Calculated properties

At the HSE06 ΔSCF on r2SCAN+rVV10 geometries level, a C atom (in C4H11OSi; bonded to 2 H, O and C) of the adsorbed product of the step O-H* + SiMe3(OEt) → O-SiMe2(OEt)* + CH4 on α-cristobalite SiO2(101) with 4.9 Q³ silanols/nm² (coverage 0.61 per nm²) (remark: not checked against measurements; the product may have lower forms) shows a core-level C 1s binding-energy shift (relative to C bonded to 2 H, O and C in gaseous SiMe3(OEt)) of 0.65 eV.